DFT results

Task: estimate the r2SCAN+rVV10 result for one Xe atom on free-standing monolayer h-BN with a triangular 16-atom hole (ten B and six N) whose 12 rim atoms are replaced by O (physisorbed on the upper side of the relaxed defect, whose two faces are inequivalent).
Answer: elevation above the sheet's mid-plane 0.85 Å, off-center distance from the middle of the defect, parallel to the surface 0.00 Å, Xe Bader charge 0.01 e, shortest distance between the guest Xe and the O atoms of the sheet 3.98 Å, largest sheet-atom displacement 0.04 Å and total spin magnetic moment 0.00 μ_B

Task: estimate the r2SCAN+rVV10 result for one calcium atom on an unsupported 1H-WSe2 monolayer with two neighbouring selenium vacancies on the upper side (landing site when arriving from above) (remark: this method missed its lab check).
Answer: atom height above the monolayer mid-plane 2.52 Å

Q: What does r2SCAN+rVV10 give for Zn/1T-TiS2 monolayer with one upper-face S monovacancy (one Zn atom, no substrate) (adatom binding site reached from the lower side) (remark: this method missed its lab check)?
A: The atom height above the monolayer mid-plane is -2.26 Å.

Q: What does r2SCAN+rVV10 give for single Cs atom on suspended single-layer 1H-MoTe2 with one V_Te in the top face (at the highest point of the minimum-energy path through the sheet)?
A: The atom height above the monolayer mid-plane is -4.84 Å, the Bader charge on the Cs atom is 0.85 e, the Hirshfeld magnetic moment of Cs is 0.05 μ_B, the total magnetic moment is 1 μ_B, the d_min(Cs–Te) is 3.56 Å and the structural deformation energy of the sheet is 5.03 eV.